Formula; Space group; Case; Functional; Remark; Result
low quartz (O2Si); -; Se_O, charge +1, spin 1/2, about C1 symmetry, nucleus: O with 2 Si at 1.62 Å, 3.12 Å from the atom with the most spin; r²SCAN on HSE06 geometries; in a test radical the isotropic part was over 25% off the all-electron value; "¹⁷O A_iso -15.1 MHz; ¹⁷O dipolar hyperfine coupling T (A∥ = a_iso + 2T) -4.80 MHz"
monoclinic HfO2; P21/c; Mo on Hf's site, charge +1, spin 1/2, about C1 symmetry, nucleus: O with 1 Mo at 1.93 Å and 2 Hf at 2.13 to 2.21 Å, 1.93 Å from the atom with the most spin; PBEsol on HSE06 geometries; -; "¹⁷O A_iso 1.15 MHz; ¹⁷O dipolar hyperfine coupling T (A∥ = a_iso + 2T) -6.60 MHz; ¹⁷O NQCC -2.66 MHz; atomic spin population (Voronoi partitioning) 0.038 electrons"